SiGe, F migration by the interstitial mechanism, ordered zinc-blende, charge -1 by HSE06 (remark: not checked against measurements) → migration barrier (in all three dimensions) 0.93 eV
HZO (Pc, No. 7), Al–F defect pair (AlHf–FO), chemically ordered alloy by r²SCAN → lowest energy found relative to the nearest pair (charge 0, 3.55 Å apart) 0.31 eV, lowest energy found relative to the nearest pair (charge 0, 3.74 Å apart) 0.42 eV, lowest energy found relative to the nearest pair (charge 0, 4.45 Å apart) 0.35 eV, lowest energy found relative to the nearest pair (charge 0, 4.74 Å apart) 0.45 eV, lowest energy found relative to the nearest pair (charge 0, 4.77 Å apart) 0.41 eV, lowest energy found relative to the nearest pair (charge 0, 4.81 Å apart) 0.49 eV
AsBePSn(0 1 0) surface (I212121, No. 24), As termination above a half-occupied layer of P and Be2Sn2 by r²SCAN → tensile surface stress averaged over directions 1.4 N/m
CeCl2Se2 (C2/m, No. 12) by HSE06 → computed layer band gap 1.56 eV
nickel nitride (P6322, No. 182), isolated Ag solute atom by r²SCAN (remark: it replaces Ni; with a chemical potential of 0.0 eV for the replaced atom) → heat of solution from its element 1.51 eV
Al2AsP (P-4m2, No. 115), P interstitial (P_{i}) by r²SCAN with HSE06 band edges → transition level above valence band (+1/0) 0.97 eV, transition level below conduction band (+1/0) 0.95 eV, transition level above valence band (0/-1) 1.19 eV, transition level below conduction band (0/-1) 0.73 eV
N2TiZr(10-14) surface (R-3m, No. 166), N2TiZr termination above N2TiZr by r²SCAN → tensile surface stress averaged over directions 4.1 N/m
SeTeZn2 (P-4m2, No. 115), Te-on-Se antisite defect (TeSe), Δμ at the growth limit of lowest defect ΔHf by r²SCAN+rVV10 with HSE06 band edges → formation energy with Fermi level in mid gap -0.01 eV
Cd4MgSe5 (I-4, No. 82), F substitutional on Se (FSe), 8g site at (0.1, 0.8, 0.76), under growth conditions most favorable to the defect by r²SCAN+rVV10 with HSE06 band edges → formation energy with Fermi level at valence band top (charge +1) 0.57 eV, formation energy with Fermi level at valence band top (charge -1) 4.05 eV
cubic cesium potassium antimonide, Ba substitutional on K (BaK), Δμ at the growth limit of lowest defect ΔHf by r²SCAN+rVV10 with HSE06 band edges → formation energy with Fermi level in mid gap 0.09 eV
GaSr2Te5Y(1 0 0) surface (Cmc21, No. 36), a half-occupied layer of GaSr2Te5Y termination above GaSr2Te5Y by r²SCAN+rVV10 → tensile surface stress averaged over directions 0.2 N/m
CuCdAlTe3 (Cm), interstitial H by r²SCAN+rVV10 with HSE06 band edges → zero phonon line (electron capture at charge +1) 0.81 eV, relaxation energy (electron capture at charge +1) 0.99 eV, mean phonon energy (electron capture at charge +1) 45 meV, classical barrier to nonradiative capture (electron capture at charge +1) 0.01 eV
BeMgP4Sn2 (I-4, No. 82), P vacancy (VP) by r²SCAN with HSE06 band edges → zero phonon line (hole capture at charge -1) 0.96 eV, relaxation energy (hole capture at charge -1) 0.21 eV, mean phonon energy (hole capture at charge -1) 27 meV, lower bound on the Huang Rhys factor (hole capture at charge -1) 7.9, classical barrier to nonradiative capture (hole capture at charge -1) 0.65 eV, emission peak if radiative (hole capture at charge -1) 0.75 eV
Cu2ZnSnSe4 (I-42m), N on Se's site by r²SCAN with HSE06 band edges → transition level above valence band (0/-1) 0.05 eV, transition level below conduction band (0/-1) 0.56 eV
AgCd2GaTe4(1 1 0) surface (I-42m, No. 121), AgGaTe2 termination above Te, from the bulk band edges by r²SCAN+rVV10 → electron affinity 4.36 eV
monoclinic hafnium oxide, S–Cu defect pair (S_{O}–Cu_{i}) by PBE0 (remark: S_O–Cu_i(+6) may not be converged; a level of S_O–Cu_i may be missing) → binding energy (positive if they attract) (S_O(+4) + Cu_i(+2) → S_O–Cu_i(+6)) -1.39 eV
B-tantalum pentoxide, Ru substitutional on Ta (RuTa) by HSE06 → zero phonon line (electron capture at charge 0) 2.42 eV, relaxation energy (electron capture at charge 0) 0.79 eV, mean phonon energy (electron capture at charge 0) 90 meV, lower bound on the Huang Rhys factor (electron capture at charge 0) 8.7, classical barrier to nonradiative capture (electron capture at charge 0) 0.85 eV, emission peak if radiative (electron capture at charge 0) 1.63 eV
BaO9RbScSi3 (P21/c, No. 14), Ba vacancy (VBa), Δμ at the growth limit of lowest defect ΔHf by r²SCAN with HSE06 band edges (remark: further charges may be stable) → formation energy with Fermi level at valence band top (charge -1) 4.54 eV, formation energy with Fermi level at valence band top (charge -2) 6.58 eV
hafnium disulfide (P63/mmc, No. 194), N substitutional on S (NS) by HSE06 (remark: further charges may be stable) → transition level above valence band (+1/-1) 0.13 eV, transition level below conduction band (+1/-1) 1.75 eV
Al2Ba2O5 (Imma, No. 74), Cr substitutional on Al (CrAl), Wyckoff 4e, x = 0, y = 0.25, z = 0.07 by r²SCAN with HSE06 band edges (remark: The perfect crystal gains by a distortion that a defect or a carrier set off in another calculation, so it is probably unstable at 0 K, and these numbers are for the undistorted form) → zero phonon line (hole capture at charge 0) 2.28 eV, relaxation energy (hole capture at charge 0) 1.41 eV, mean phonon energy (hole capture at charge 0) 59 meV, lower bound on the Huang Rhys factor (hole capture at charge 0) 23.8, classical barrier to nonradiative capture (hole capture at charge 0) 0.13 eV, emission peak if radiative (hole capture at charge 0) 0.87 eV
barium yttrium oxide (Pnma, No. 62), Ba diffusing interstitially, ion charge: 2, path: the easiest that leads in all three directions by r²SCAN on a learned potential's paths → migration barrier in all three directions 1.80 eV
As4BaMg5 (P-3m1, No. 164), Mg vacancy (VMg), Wyckoff 2d, x = 1/3, y = 2/3, z = 0.66 by r²SCAN with HSE06 band edges (remark: further charges may be stable) → transition level above valence band (+4/-1) 0.03 eV, transition level below conduction band (+4/-1) 1.36 eV, transition level above valence band (-1/-2) 0.04 eV, transition level below conduction band (-1/-2) 1.34 eV
Fe4Si2Y (Pnnm, No. 58), pair of Fe_Si and Si_Fe antisite defects, charge: 0 by r²SCAN → energy to exchange two nearby atoms 1.59 eV
alpha-Ga4GeO8 (C2/m), Si on Ga's site, site 4i at 0.46 0 0.28, in the growth that favours it most by r²SCAN with HSE06 band edges → formation energy with Fermi level in mid gap -0.71 eV
antifluorite magnesium germanide (Fm-3m, No. 225), Ge diffusing interstitially, path: the easiest by r²SCAN on a learned potential's paths → migration barrier 1.31 eV
beta-gallium(III) selenide, pair of Ga_Se and Se_Ga antisite defects, charge: 0 by r²SCAN → energy to exchange two nearby atoms 3.76 eV
Rb2GeS3 (C2/m), Al on Ge's site by r²SCAN+rVV10 with HSE06 band edges → unpaired electrons (charge +1) 0.00, unpaired electrons (charge 0) 1, unpaired electrons (charge -1) 0.00
BaO2Sr (R-3m, No. 166), La substitutional on Sr (LaSr) by HSE06 → transition level above valence band (+1/0) 4.00 eV, transition level below conduction band (+1/0) 0.00 eV
melilite-type Ba2Ge2O7Zn, N substitutional on O (NO), Wyckoff 2c, x = 0, y = 0.5, z = 0.84 by DD-RSH-CAM → transition level above valence band (+3/+2) 1.28 eV, transition level below conduction band (+3/+2) 5.96 eV, transition level above valence band (0/-1) 3.83 eV, transition level below conduction band (0/-1) 3.41 eV
Ba6Sc2Al4O15 (P2/c), F on O's site, site 4g at 0.32 0.18 0.69, in the growth that favours it most by r²SCAN with HSE06 band edges (remark: further charges may be stable) → formation energy with Fermi level in mid gap -0.83 eV
rutile SnO2 (P42/mnm), Mg on Sn's site by HSE06 (remark: the host may rearrange around Mg_Sn(+1)) → transition level above valence band (+1/0) 0.41 eV, transition level below conduction band (+1/0) 2.43 eV
Na2PtSe2 (Cmc21, No. 36), H interstitial (H_{i}) by r²SCAN with HSE06 band edges → transition level above valence band (+1/-1) 0.89 eV, transition level below conduction band (+1/-1) 0.94 eV